Compound; Space group; Case; Functional; Result
cubic Ru3RhAl4; #229; -; PBE; lowest zone-centre optic mode frequency (negative when imaginary) 107.8 1/cm
Li2BiNbO6; R-3; -; PET-OMAD-S (machine-learned potential); lowest zone-centre optic mode frequency (negative when imaginary) 126.5 1/cm
TlGaS2; -; two-dimensional crystal, biaxial in-plane strain ε = -1%; LDA; lowest zone-centre optic mode frequency (negative when imaginary) 46.66 1/cm
trigonal MnCo2; #164; -; MEAM (force field); lowest zone-centre optic mode frequency (negative when imaginary) 108.4 1/cm
GeSiO4; Cmmm; +1.5% biaxial strain in the (001) plane, other dimensions held; PET-OMat-S (machine-learned potential); lowest zone-centre optic mode frequency (negative when imaginary) 174.5 1/cm
monoclinic HfSnO4; #8; -; r²SCAN; "lowest zone-centre optic mode frequency (negative when imaginary) 86.56 1/cm; mean high-frequency relative permittivity 3.709; orientationally averaged refractive index in the long-wavelength limit 1.926"
tetragonal KLaZr2O6; #123; -; SevenNet-l3i5 (machine-learned potential); lowest zone-centre optic mode frequency (negative when imaginary) -107.4 1/cm
trigonal PtS2; #164; -; PBE+D3(BJ); lowest zone-centre optic mode frequency (negative when imaginary) 291.7 1/cm
Ca2CuO2Br2; -; two-dimensional crystal; LDA; lowest zone-centre optic mode frequency (negative when imaginary) 61.07 1/cm
Li3Au; Fm-3m; -; PBE+D3(BJ); lowest zone-centre optic mode frequency (negative when imaginary) 202.0 1/cm
WS2; -; two-dimensional crystal; PBEsol; lowest zone-centre optic mode frequency (negative when imaginary) 296.8 1/cm
Ca2TlTaO6; P4/mmm; -; SevenNet-0 (machine-learned potential); lowest zone-centre optic mode frequency (negative when imaginary) -200.2 1/cm
1T-NbTe2; #164; -; LDA; lowest zone-centre optic mode frequency (negative when imaginary) 114.4 1/cm
tetragonal AlPS4; #112; +0.8% equibiaxial strain in (001); PBE+D3(BJ); "lowest zone-centre optic mode frequency (negative when imaginary) 70.42 1/cm; mean high-frequency relative permittivity 4.670; orientationally averaged refractive index in the long-wavelength limit 2.161; linear birefringence (e-ray index minus o-ray index) -0.025"
orthorhombic Na3In3P2; #47; -; MACE-MPA-0 (machine-learned potential); lowest zone-centre optic mode frequency (negative when imaginary) -93.79 1/cm
fluorite-type CoSi2; Fm-3m; -0.5% uniaxial strain along [111]; PET-OMAD-S (machine-learned potential); lowest zone-centre optic mode frequency (negative when imaginary) 331.2 1/cm